Computed values

## Cu (Fm-3m), Si–Si solute pair (both atoms on Cu lattice sites), d = 5.08 Å vs 5.05 Å on the ideal lattice, 1 host neighbor in common, 108-site cell
r2SCAN meta-GGA results
relaxation volume change ΔV_rel on pairing: -0.2 Å3
maximum displacement d_max of the host atoms: 0.03 Å
Si Bader charge: 0.11 e
shortest silicon-copper distance: 2.51 Å
off-center displacement of Si: 0.01 Å